Simulation summary

PBEsol on rescaled r2SCAN geometries gives a free-standing 0.49 nm diameter [111] nanowire of Nb in Im-3m (3 atoms per repeat) (remark: not checked against measurements) a per-atom excess energy E_exc vs. bulk (0 K) of 2.470 eV atom⁻¹ and an excess energy normalized by the nominal surface area at 0 K of 2.72 J/m².